{"compound": "Mn2PdNi", "space_group": "P4/mmm", "method": "GGA-PBEsol", "minimum optical phonon frequency ω_min at the Γ point (imaginary modes negative) [1/cm]": 132.0}
{"compound": "Co3Al4", "space_group": "Cm, monoclinic", "method": "EAM (force field)", "minimum optical phonon frequency ω_min at the Γ point (imaginary modes negative) [1/cm]": 96.66}
{"compound": "Cd2AsCl", "space_group": "R3m, rhombohedral", "method": "GGA-PBEsol", "minimum optical phonon frequency ω_min at the Γ point (imaginary modes negative) [1/cm]": 28.60}
{"compound": "Ga2AlPAs2", "space_group": "Cm", "method": "GGA-PBEsol", "minimum optical phonon frequency ω_min at the Γ point (imaginary modes negative) [1/cm]": 82.00}
{"compound": "InGaS2", "space_group": "P63mc", "method": "PBE+D3(BJ)", "minimum optical phonon frequency ω_min at the Γ point (imaginary modes negative) [1/cm]": 21.72}
{"compound": "AgAlTe2", "space_group": "P3m1", "method": "GGA-PBEsol", "minimum optical phonon frequency ω_min at the Γ point (imaginary modes negative) [1/cm]": 25.68}
{"compound": "NbCo2Al", "space_group": "P4/mmm, tetragonal", "method": "GGA-PBE", "minimum optical phonon frequency ω_min at the Γ point (imaginary modes negative) [1/cm]": 162.3}
{"compound": "TiMoN", "space_group": "P3m1, trigonal", "method": "PET-OMat-S (machine-learned potential)", "minimum optical phonon frequency ω_min at the Γ point (imaginary modes negative) [1/cm]": 169.7}
{"compound": "Al4SiO8", "space_group": "C2/m, monoclinic", "method": "GGA-PBEsol", "minimum optical phonon frequency ω_min at the Γ point (imaginary modes negative) [1/cm]": 174.5}
{"compound": "TiTaC", "space_group": "Imma, orthorhombic", "method": "PET-OMAD-S (machine-learned potential)", "minimum optical phonon frequency ω_min at the Γ point (imaginary modes negative) [1/cm]": 131.5}
{"compound": "ZnSiN2", "space_group": "R-3m", "method": "GGA-PBE", "minimum optical phonon frequency ω_min at the Γ point (imaginary modes negative) [1/cm]": 82.81}
{"compound": "ZrTi5N6", "space_group": "C2/m, monoclinic", "method": "PET-MAD-S 1.6 (machine-learned potential)", "minimum optical phonon frequency ω_min at the Γ point (imaginary modes negative) [1/cm]": 161.5}